harmonic transition-state theory on optB88-vdW//rev-vdW-DF2 predicts that CH3CHCH(a) → CH2CHCH(a) + H(a) on HfN(100)-Hf/N (remark: the same calculation in rev-vdW-DF2 missed its lab check on barriers; the program warned about an electronic state) has a log₁₀ of the forward rate constant kf (s⁻¹) at 200 °C of 0.7, a log₁₀ of the forward rate constant kf (s⁻¹) at 300 °C of 2.6, a log₁₀ of the forward rate constant kf (s⁻¹) at 400 °C of 4.0 and a log10(k_rev/s⁻¹) at 300 °C, per site at unit coverages of -0.1.

detailed balance with unit sticking on rev-vdW-DF2 gives AlH2(N(CH3)2) on the Al-termination of RuAl(100) (remark: this method missed its lab check on binding energies) a log10 of the rate constant for desorption in s⁻¹ at 200 °C of -9.7, a log10 of the rate constant for desorption in s⁻¹ at 300 °C of -4.8 and a log10 of the rate constant for desorption in s⁻¹ at 400 °C of -1.4.

CCSD(T)//ωB97X-D3(BJ) predicts that the gas-phase ion-pair dissociation e⁻ + CF3CH2CF3 → CF3CHCF3⁺ (rearranged) + H⁻ + e⁻ (parent molecule: 1,1,1,3,3,3-hexafluoropropane) (remark: not checked against measurements) has a 0 K thermochemical threshold energy of 13.18 eV.

r2SCAN on HSE06 geometries predicts that interstitial Co in monoclinic HfO2 (space group P21/c) (charge +2, spin 1/2, about Ci symmetry, nucleus: O with 1 Co at 1.87 Å and 3 Hf at 2.14 to 2.19 Å, 1.87 Å from the atom with the most spin, mean of 2 alike) (remark: in a test radical the isotropic part was over 25% off the all-electron value) has a ¹⁷O isotropic hyperfine coupling constant of -1.17 MHz and a ¹⁷O dipolar hyperfine coupling T (A∥ = a_iso + 2T) of -3.98 MHz.

DFT (r2SCAN) predicts that Fe on Cd's site at the I2 stacking fault on (0001) in CdSe (space group P63mc) (charge +1) (remark: not checked against measurements) has a dopant segregation energy at the site closest to the fault plane, taken from the side of the polar fault with the lower dopant energy, negative values meaning segregation is favored of 0.027 eV and a minimum segregation energy over sites near the planar fault, for the side of the polar fault on which the defect has the lower energy, negative if bound to the fault of 0.007 eV.

DFT (r2SCAN) gives an O atom (bonded to 1 In, 2 Ga and 1 Zn; 3.24 Å from the defect) at interstitial H (charge -1; as a hydroxyl; nearest metals Ga at 2.3 Å, Ga at 2.4 Å, Ga at 2.7 Å, Zn at 2.7 Å and Zn at 2.7 Å) in InGaZnO4 in the amorphous state (remark: such values missed their lab check; a learned potential made the glass; the structure isn't a minimum in HSE06; it may ionize in a larger cell; metals trap two of the electrons, and in HSE06 such forms are almost never as stable as charge +1; includes a lasting rearrangement of the glass) a ¹⁷O quadrupolar coupling constant C_Q of 1.98 MHz and a quadrupolar asymmetry parameter ηQ of 0.45.

hybrid DFT (HSE06) predicts that interstitial Zn in MgO (space group Fm-3m) (charge +2) has a direction-independent on-site spring constant k of zinc of 23.6 eV/Å².

r2SCAN + 3- and 4-phonon and isotope scattering gives AlSb (remark: not checked against measurements) a ⟨τph⁻¹⟩ (0.5 THz, 300 K) of 1.6 ns⁻¹, a ⟨τph⁻¹⟩ (1 THz, 300 K) of 2.7 ns⁻¹, a ⟨τph⁻¹⟩ (1.5 THz, 300 K) of 8.6 ns⁻¹, a ⟨τph⁻¹⟩ (2 THz, 300 K) of 19 ns⁻¹ and a ⟨τph⁻¹⟩ (3 THz, 300 K) of 14 ns⁻¹.